## wurtzite boron antimonide
DFT-r2SCAN results
remark: doubtful: it includes the strain energy of another functional's geometry
ΔH_f: 0.3 eV atom⁻¹

## NaEuSn (space group No. 186)
PBE+U results
ΔH_f: -0.3 eV atom⁻¹

## HfTaV2Si4 (space group No. 47)
DFT-PBEsol results
ΔH_f: -0.4 eV atom⁻¹

## ordered Mg0.5Zn0.5O (space group No. 8)
DFT (LDA) results
ΔH_f: -2.4 eV atom⁻¹

## PbMg2I6 (space group No. 160)
PBE+D3(BJ) results
ΔH_f: -1.2 eV atom⁻¹

## InSc2N3 (space group No. 164)
DFT-PBE results
ΔH_f: -1.2 eV atom⁻¹

## AgGaOSe (space group No. 160)
DFT (LDA) results
ΔH_f: -0.6 eV atom⁻¹

## Mg10Al3Tl (space group No. 8)
DFT-PBEsol results
remark: doubtful: it includes the strain energy of another functional's geometry
ΔH_f: 0.0 eV atom⁻¹